{"formula": "HfSnPtSe6", "sg": "R3", "case": "2D slab, N = 2 layers", "xc": "r²SCAN+D3(BJ)", "E_vac − E_VBM [eV]": 6.0}
{"formula": "Ag2Cu3", "sg": "P4/nmm", "case": "(101) surface, 11.3 Å film", "xc": "HSE06 hybrid DFT", "density of states N(E) averaged over approximately EF ± 0.2 eV [states/eV per atom]": 0.205}
{"formula": "Al5In3", "sg": "Amm2", "xc": "vdW-DF3-opt1", "density of states N(E) averaged over approximately EF ± 0.4 eV [states/eV per atom]": 0.433}
{"formula": "Ba2Al", "sg": "I4/mmm", "case": "neutral Al vacancy (V_Al), in the aluminum-rich limit, using a cell of 27 atoms", "xc": "MS-PBEl", "remark": "doubtful: it includes the strain energy of another functional's geometry", "ΔEf [eV]": 0.3}
{"formula": "Cr2InS4", "sg": "I41/amd", "case": "Cu-for-Cr substitution (Cu_Cr), 1 out of 8", "xc": "r2SCAN meta-GGA", "length of lattice vector a [Å]": 7.329, "c-axis lattice parameter [Å]": 10.28, "⟨dNN⟩ (dopant site, 6-fold coordination) [Å]": 2.469, "relative change in mean atomic volume [%]": -1.410}
{"formula": "D019 MoIr3", "case": "Ti-for-Mo substitution (Ti_Mo), 1 out of 6", "xc": "r2SCAN meta-GGA", "substitution energy [eV]": -2.1}
{"formula": "SrGaAlS4", "sg": "P4/nbm", "xc": "r2SCAN meta-GGA", "calculated E_gap [eV]": 3.1}
{"formula": "InSnBr3", "sg": "R-3", "case": "(11-20) slab, film thickness 7.8 Å", "xc": "HSE06 hybrid DFT", "E_vac − E_VBM [eV]": 5.7}